Computed values

When an ordered monolayer of the silanetriol C8H20O3Si (O-H* + R-Si(OH)3 → O-Si(OH)2R* + H2O, R = octyl) on hydroxylated monoclinic HfO2(-111) with terminal and bridging OH densities of 2.3 and 2.3 nm⁻² respectively (molecular coverage 4.58 nm⁻², 2 per periodic cell) is calculated with r²SCAN+rVV10 on rev-vdW-DF2 geometries (remark: not checked against measurements; the silanes aren't cross-linked), the reaction energy per molecule (from the uncoated surface and the gas, negative if favourable) is -1.73 eV.